## HfO$_{2}$ in the monoclinic P21/c phase with cation-site fractions of 12.5% Gd and 6.25% Si and a compensating O-site vacancy fraction of 3.12%, stress-free, one quasi-random Hf26Gd4Si2O62 cell
HSE06 on r2SCAN+rVV10 geometries results
remark: not checked against measurements; the polar phase is strongly distorted; 4f levels left out
E$_{HOMO}$ − E$_{HOMO}$(polar Pca2_1 phase), anion-aligned: 0.11 eV
conduction band edge relative to that of the polar Pca21 phase, with levels aligned at the anions: -0.17 eV

## β-gallia, vacancy–N complex ($\mathrm{V_{O}}$–$\mathrm{N_{O}}$), on the O site with 4 Ga neighbours at a mean 2.01 Å and the O site with 3 Ga neighbours at a mean 1.87 Å, net spin 0 μB at charge +3 and 1 μB at charge +2
DD-r2SCAN results
remark: a lower electronic state was found; the pair isn't bound at some charges; such values missed their lab check
structural relaxation energy of the q = +3 state from the atomic positions of the q = +2 state: 2.41 eV
S$_{HR}$ in charge state +3, from the geometry of charge state +2: 33
effective vibrational energy ħΩ of the charge +3 state along the +3/+2 configuration coordinate: 73 meV
effective vibrational energy ħΩ of the charge +2 state along the +3/+2 configuration coordinate: 35 meV

## HZO (HfZrO$_{4}$) [Pc], W–F complex ($\mathrm{W_{Hf}}$–$\mathrm{F_{O}}$), polar orthorhombic phase, Hf and Zr in alternate (001) planes, charge 0, spin 3/2, on the O site with 2 Hf and 1 Zr at a mean 2.11 Å, about C1 symmetry, nucleus: Zr with 7 O at 2.04 to 2.25 Å, 3.35 Å from the atom with the most spin
PBEsol on HSE06 geometries results
remark: hardly checked against measurements for such a metal; the isotropic part lacks core polarization
anisotropic component (A∥ − A$_{iso}$)/2 of the ⁹¹Zr hyperfine tensor: 0.32 MHz

## Ru(0001), with a quarter layer of O in hcp hollows (2×2), band of the symmetric Ru-F stretch of F bonded to two Ru (one mode per cell) at the reacting site after the step WF6 → WF5* + F*, 1.0 nm² cell
r2SCAN+rVV10 results
remark: not checked against measurements; the product may have lower forms
per-cell infrared absorption intensity for light polarized normal to the surface: 4.4 km/mol

## elementary step cyclo[C(CH$_{3}$)(O)CHCHCHCH]* → cyclo[C(CH$_{3}$)(O)CHCCHCH]* + H* on the Rh(100) surface
r2SCAN+rVV10//rev-vdW-DF2 results
remark: not checked against measurements
ΔE$_{r}$ (each adsorbed species calculated separately): 0.39 eV

## Bi1 Sb1 Te3 [P2/m], Te-site F ($\mathrm{F_{Te}}$), an ordered alloy, on the 1e site with 2 Sb + 4 Bi neighbours at a mean 3.23 Å, with the pure elements as reservoirs
r2SCAN+rVV10 with HSE06 band edges results
remark: an unsure finite-size correction; not checked against measurements
formation energy ΔE$_{f}$ with the Fermi level at the center of the bandgap: -1.96 eV
equilibrium charge state for a mid-gap Fermi level: 1 e

## Al3Zr [I4/mmm], interstitial H next to a vacancy of Zr, D023 structure
r2SCAN results
remark: not checked against measurements
relative formation energy of H (most stable site = 0) under extreme Al-rich conditions, at which a native defect forms at no energy cost: 0.00 eV
relative formation energy of H (most stable site = 0) under extreme Zr-rich conditions, at which a native defect forms at no energy cost: 2.71 eV
relative formation energy of H (most stable site = 0) at chemical potentials midway between the two limits: 1.31 eV

## CH$_{3}$CH(CH$_{2}$)CH$_{3}$ adsorbed on the Al/Ru-terminated RuAl(110) surface
optB88-vdW//rev-vdW-DF2 results
remark: the same calculation in rev-vdW-DF2 missed its lab check
energy of formation from CH$_{4}$(g) and H$_{2}$(g): 1.89 eV